{"formula": "SiCl4/RhSi(011) (MnP-type, b < a < c setting, Si-terminated) with 20.2 Rh/nm² preadsorbed", "case": "A = 1.58 nm²", "xc": "RPBE//rev-vdW-DF2", "remark": "the same calculation in rev-vdW-DF2 missed its lab check on clean surfaces", "adsorption energy, with more negative values meaning stronger binding [eV]": 0.27}
{"formula": "reaction Ru(MeCp)2* → Ru(cyclo[C(CH2)CHCHCHCH])(MeCp)* + H* on Ru(0001) precovered with 7.5 NH per nm²", "case": "A = 1.59 nm²", "xc": "harmonic transition-state theory on r²SCAN+rVV10//rev-vdW-DF2", "remark": "the same calculation in rev-vdW-DF2 missed its lab check on clean surfaces' barriers; the layer has a lower arrangement that the search missed; any barrier to entering the layer is left out; may be too fast, as any rise to the separated fragments isn't counted", "log10 of the reactive sticking probability at 300 °C, assuming no blocking by the layer": -0.5}
{"formula": "baddeleyite (O2Zr)", "case": "Sc–F defect pair (Sc_Zr–F_O), charge state +1, total spin 1/2, O site with CN = 3 (avg. O–Zr 2.09 Å), point group ≈ C1", "xc": "DD-PBE0 on HSE06 geometries", "net unpaired spin on all fluorine atoms combined [electrons]": 0.01, "net unpaired spin on all oxygen atoms combined [electrons]": 1.03, "net unpaired spin on all scandium atoms combined [electrons]": -0.01, "net unpaired spin on all zirconium atoms combined [electrons]": -0.04}
{"formula": "a single Bi adatom at a close-packed step of Rh(100)", "xc": "transition-state theory on PBEsol", "remark": "the same calculation in r2SCAN+rVV10 missed its lab check on barriers; the prefactor is assumed, and may be tenfold off", "rate constant k(25 °C) per path for descent of the step by the exchange mechanism [s⁻¹]": 1.1e-15, "rate constant k(100 °C) per path for descent of the step by the exchange mechanism [s⁻¹]": 3.2e-10, "rate constant k(250 °C) per path for descent of the step by the exchange mechanism [s⁻¹]": 0.00056, "rate constant k(400 °C) per path for descent of the step by the exchange mechanism [s⁻¹]": 1.6}
{"formula": "zinc blende AlN with Be on 12.5% of the cation sites and Zr on 12.5% of the cation sites", "case": "stress-free, one quasi-random Al36Be6Zr6N48 cell", "xc": "LDA", "remark": "not checked against measurements", "ΔE relative to wurtzite [meV per formula unit]": 45.2}
{"formula": "H-Ge(100) surface (2×1, 1 H on each dimer atom)", "case": "etch step (*Ge)2GeCl2 → the surface without it + GeCl2(g) (GeCl2 leaving; once the site has reacted with 1 HCl), in-plane cell area of 1.28 nm²", "xc": "RPBE//r²SCAN+rVV10", "remark": "r2SCAN+rVV10 missed its lab check on desorption", "reaction energy ΔE with the products at infinite separation [eV]": 0.84, "desorption energy E_des of the volatile product [eV]": -0.27}
{"formula": "B diffusion along the coherent interface of W(001) with TiN(001)", "case": "domain-matched at 1:1 surface unit cells, 0° twist, TiN carrying strains of 5.9% and 5.9%", "xc": "r2SCAN", "remark": "this method missed its lab check; an idealized interface", "E_m(B_i) along [010] [eV]": 2.39, "E_m(B_i) along [-100] [eV]": 2.39}
{"formula": "4H-SiC with a nitrided SiO2 dielectric on its polar faces", "case": "interstitial H (charge +1; 1.1 Å into the amorphous SiO2 from the interface at the Si face (0001) of 4H-SiC; nearest its centre are H at 0.0 Å, C at 1.1 Å and H at 1.8 Å) in a stack", "xc": "PBEsol on HSE06 geometries", "remark": "atoms' shifts narrowly missed their lab check; one small model of the interface", "defect-induced Si 2p core-level binding-energy shift without final-state effects, for an individual atom 3.9 Å from the defect centre [eV]": 0.50}
{"formula": "amorphous ternary oxide containing gallium and zinc in a mole ratio of 5 to 1", "case": "O atom (bonded to 3 Ga at 1.86 to 1.99 Å), defect-free, melt-quenched sample 5", "xc": "LAK on r²SCAN geometries", "remark": "such values missed their lab check; a learned potential made the glass", "nuclear quadrupole coupling constant C_Q of ¹⁷O [MHz]": 5.41}
{"formula": "gaseous VOCl3", "case": "name: trichlorooxovanadium", "xc": "binary-encounter-Bethe (BEB) theory on G0W0 levels//ωB97X-D3(BJ)", "remark": "not checked against measurements", "peak value of the total electron ionisation cross-section Q_ion [Å²]": 14.3, "electron impact energy at maximum σ_ion [eV]": 76}
{"formula": "α-cristobalite SiO2(101) slab with 4.9 single Si–OH groups per square nanometer of surface", "case": "reaction O-H* + SiH3Cl → O-SiH3* + HCl (first ligand exchange), simulation cell of area 1.63 nm²", "xc": "transition-state theory on HSE06-D3(BJ)//r²SCAN+rVV10 with a ωB97M-V cluster correction", "remark": "r2SCAN+rVV10 missed its lab check on barriers", "lg(r/s⁻¹) per vacant site for reaction from the gas phase at 100 °C and 1 Torr": -5.0, "lg(r/s⁻¹) per vacant site for reaction from the gas phase at 200 °C and 1 Torr": -3.7, "lg(r/s⁻¹) per vacant site for reaction from the gas phase at 300 °C and 1 Torr": -2.8, "lg(r/s⁻¹) per vacant site for reaction from the gas phase at 400 °C and 1 Torr": -2.2, "base-10 logarithm of the forward reaction rate constant (s⁻¹) from the adsorbed complex at 100 °C": 0.7, "base-10 logarithm of the forward reaction rate constant (s⁻¹) from the adsorbed complex at 200 °C": 3.0}
{"formula": "oxidative attack of Br2 on the Al–As bond of the Al(OH)2(H2O)–AsH2 cluster model of AlAs in water", "case": "stepwise oxidation mechanism, 3 additional explicit waters, etchant concentration 1 mol/L", "xc": "ωB97M-V/SMD//B3LYP-D4", "remark": "this method missed its lab check; includes the metal's uptake of water; the metal may hold too few waters", "reactant complex (RC) electronic energy relative to infinitely separated reactants [kJ/mol]": -65.6, "electronic energy of the first intermediate relative to the separated reactants (with the bond whole and no new group other than water on the metal after the oxidant has split) [kJ/mol]": -288.9, "electronic energy of the second intermediate relative to the separated reactants (with the bond whole and no new group other than water on the metal after the oxidant has split) [kJ/mol]": -301.7, "electronic energy of TS3 (Al-As bond cleavage) relative to the separated reactants [kJ/mol]": -295.8, "electronic energy of the post-reaction complex with respect to the separated reactants [kJ/mol]": -365.8}
{"formula": "a-InGaZnO (In:Ga:Zn = 3:2:1)", "case": "O atom (bonded to 3 In and 1 Ga at 2.06 to 2.26 Å), defect-free, melt-quenched sample 4", "xc": "LAK on r²SCAN geometries", "remark": "such values missed their lab check; a learned potential made the glass", "nuclear quadrupole coupling constant C_Q of ¹⁷O [MHz]": -2.49}
{"formula": "C", "sg": "Fd-3m", "case": "Al on C's site next to O on C's site, charge -2, spin 1/2, about C1 symmetry, nucleus: O with 1 C at 1.29 Å and 1 Al at 1.64 Å, part of the defect, 1.88 Å from the atom with the most spin", "xc": "HSE06", "PAW-sphere p spin population of the atom [electrons]": 0.073}
{"formula": "a-GeS2", "case": "one Cl2 molecule", "xc": "transition-state theory on r²SCAN on r²SCAN+rVV10 geometries", "remark": "not checked against measurements; a learned potential made the glass; for the intact gas, which may also react with the glass; uncertain by an order of magnitude or more; a real film may be far more permeable; in some cells the gas reacts beyond the saddle, or the barrier is only a lower bound for its path, or one of the path's saddles is unconfirmed, so the barrier may be too low", "log10 permeability in mol/(m s Pa) at 200 °C (dilute-gas limit, median of 5 cells)": -27.4, "log10 permeability in mol/(m s Pa) at 400 °C (dilute-gas limit, median of 5 cells)": -23.9}
{"formula": "oxygen interstitial near the heterointerface of an amorphous La2O3 film on amorphous SiO2", "case": "at a depth of 3.2 Å in amorphous La2O3 from interface 1, bonded to 4 La + 1 O for q = +2 and to 4 La for q = -2", "xc": "r2SCAN", "remark": "one site in one model; includes a wider rearrangement of the stack; the defect moves or rebonds away from this site; not converged with the cell's size; the same calculation in HSE06 missed its lab check", "effective electron correlation energy, U_eff, of the defect in charge state +1 [eV]": -0.74}
{"formula": "unsupported 6-cation-layer ZrO2 (-111) slab cleaved from the monoclinic P21/c phase", "case": "bare, 1 Sn replacing Zr per 44 Å² cell, dopants in the middle layers of the film", "xc": "LDA on r²SCAN+rVV10 geometries", "remark": "not checked against measurements", "solution energy (taking up rutile SnO2 and giving off monoclinic ZrO2) [eV per Sn]": 0.494, "absolute value of the change in the vacuum potential jump on dopant incorporation [eV]": 0.00}
{"formula": "amorphous ternary oxide containing indium and zinc in a mole ratio of 1 to 3", "case": "In atom (bonded to 5 O at 2.06 to 2.28 Å), defect-free, melt-quenched sample 5", "xc": "LAK on r²SCAN geometries", "remark": "such values missed their lab check, which had only other elements; a learned potential made the glass", "indium-115 quadrupolar coupling C_Q [MHz]": -225}
{"formula": "gaseous PdMe2(PMe3)", "case": "name: dimethyl(trimethylphosphine)palladium", "xc": "binary-encounter-Bethe (BEB) theory on Hartree-Fock orbitals with an ωB97M-V threshold", "remark": "not checked against measurements", "electron-impact ionisation rate coefficient for Maxwellian electrons at kT = 2 eV [m³/s]": 9.7e-16, "electron-impact ionisation rate coefficient for Maxwellian electrons at kT = 3 eV [m³/s]": 6.2e-15, "electron-impact ionisation rate coefficient for Maxwellian electrons at kT = 5 eV [m³/s]": 3.5e-14, "electron-impact ionisation rate coefficient for Maxwellian electrons at kT = 10 eV [m³/s]": 1.7e-13}
{"formula": "β-Ga2O3", "case": "Zn–Ge defect pair (Zn_Ga–Ge_Ga), charge +1, spin 1/2, on the Ga site with 4 O at a mean 1.84 Å and the Ga site with 4 O at a mean 1.84 Å, about C1 symmetry, nucleus: Ga with 4 O at 1.82 to 1.87 Å, 3.23 Å from the atom with the most spin", "xc": "DD-PBE0 on HSE06 geometries", "remark": "the sign means little, as η is near 1", "⁶⁹Ga quadrupolar coupling constant C_Q [MHz]": 19.1}
{"formula": "bilayer of MoSSe (S-Mo-Se from the bottom) on MoSSe (Se-Mo-S from the bottom) with its upper layer shifted 1/6 of the cell's long diagonal from AbA AbA stacking", "case": "under a vertical pressure of 2 GPa, sites lettered from the bottom, anions in capitals, AbA BcB is at 1/3", "xc": "r²SCAN+rVV10", "remark": "not checked against measurements", "enthalpy relative to AbA BcB stacking [meV per unit cell]": 86.93, "van der Waals gap (distance between facing atomic planes) [angstrom]": 3.195, "electrostatic potential difference (vacuum above minus vacuum below) [mV]": -17.9}
{"formula": "one lead atom on free-standing monolayer 1H-MoSe2 with a vacancy of one molybdenum and three of its selenium neighbours (cut from the upper face)", "xc": "HSE06+rVV10 on r²SCAN+rVV10 geometries", "remark": "not checked against measurements; assumes that the spin changes freely; leaving the opening costs more", "activation energy for passing through the sheet from above, starting from the landing site [eV]": 1.09, "activation energy for passing through the sheet from below, starting from the landing site [eV]": 1.04}
{"formula": "amorphous ternary oxide containing indium and gallium in a mole ratio of 1 to 2", "case": "O atom (neighbours Ga at 1.85 Å (which has 4 O), Ga at 1.86 Å (5 O), In at 2.20 Å (4 O); 3.64 Å from the defect) at an O vacancy holding one H (charge 0; as H on metal; the missing O was bonded to 1 In and 3 Ga; nearest metals Ga at 1.4 Å, Ga at 2.2 Å, In at 2.3 Å, Ga at 2.7 Å and Ga at 3.3 Å)", "xc": "r2SCAN", "remark": "not checked against measurements; a learned potential made the glass; it may ionize in a larger cell; this form is never the stable one in HSE06", "isotropic component of the ¹⁷O hyperfine tensor [MHz]": -76.1, "principal ¹⁷O HFCC (smallest in magnitude) [MHz]": -69.6, "principal ¹⁷O hyperfine coupling constant of intermediate magnitude [MHz]": -69.9, "¹⁷O hyperfine tensor eigenvalue of greatest magnitude [MHz]": -88.7}
{"formula": "a-InGaZnO (In:Ga:Zn = 1:4:1)", "case": "H atom (neighbours Ga at 1.76 Å (which has 3 O), Ga at 1.77 Å (3 O); nearest O at 2.67 and 2.69 Å) at an O vacancy holding one H (charge +1; as H on metal; the missing O was bonded to 3 Ga; nearest metals Ga at 1.8 Å, Ga at 2.0 Å, Ga at 2.5 Å, Ga at 3.4 Å and In at 3.6 Å)", "xc": "HSE06 on r²SCAN geometries", "remark": "such values missed their lab check, which had only other elements; a learned potential made the glass", "NQCC C_Q for ²H [MHz]": 0.060, "asymmetry parameter of the nuclear quadrupole interaction": 0.41}